DFT results

crystal & case & functional & remark & result \\
\hline
P diffusion along the coincidence interface of Ru(0001) with O-terminated α-quartz SiO2(0001) & matched at 13:4 surface cells, rotated by 13.9°, SiO2 strained by -0.9% and -0.9% & RPBE & the same calculation in r2SCAN missed its lab check; an idealized interface & migration energy of the P–vacancy pair on Ru sites along [2$\bar{1}$$\bar{1}$0] 2.33 eV; migration energy of the P–vacancy pair on Ru sites along [01$\bar{1}$0] 2.33 eV; barrier to phosphorus migration by an interstitial or interstitialcy mechanism along [2$\bar{1}$$\bar{1}$0] 2.61 eV; barrier to phosphorus migration by an interstitial or interstitialcy mechanism along [01$\bar{1}$0] 2.61 eV \\
a-InGaZnO (In:Ga:Zn = 2:1:2) & H atom (neighbours Zn at 1.69 Å (which has 2 O), In at 1.82 Å (4 O); nearest O at 2.58 and 2.73 Å) at an O vacancy with one H 2.2 Å away (charge -1; as H on metal; the missing O was bonded to 2 In and 1 Zn; the metals nearest to the vacant site are Zn at 1.7 Å, In at 2.0 Å, In at 2.4 Å, Zn at 2.9 Å and Ga at 3.5 Å) & HSE06 on r²SCAN geometries & such values missed their lab check, which had only other elements; a learned potential made the glass; metals trap two of the electrons, and in HSE06 such forms are almost never as stable as charge +1 & quadrupolar coupling C_Q(²H) 0.064 MHz; EFG asymmetry parameter η 0.43 \\